Compound, System, Theory, Remark, Quadrupole coupling constant C_Q of ¹¹⁵In [MHz]
InGaZnO4 quenched into the amorphous state at 3 K ps⁻¹, "In atom (bonded to 5 O; 3.74 Å from the defect) at an O vacancy (charge +2; the missing O was bonded to 1 In, 1 Ga and 2 Zn; nearest metals Ga at 1.9 Å, In at 2.1 Å, Zn at 2.5 Å, Zn at 2.5 Å and In at 3.7 Å)", LAK on r²SCAN geometries, "such values missed their lab check, which had only other elements; a learned potential made the glass", -119